Computed values

formula & case & method & remark & log10(k_des/s⁻¹) of the gaseous product at 250 °C \\
\hline
amorphous SiO2 with 4.1 OH per nm² & reaction O-H* + HBpin → O-B(pin)* + H2 (HBpin = pinacolborane), 1.45 nm² cell, gas at 10 Pa & transition-state theory on rev-vdW-DF2//r2SCAN+rVV10 & not checked against measurements; one patch of a glass that a learned potential made; the slab has a lower form & 13.0 \\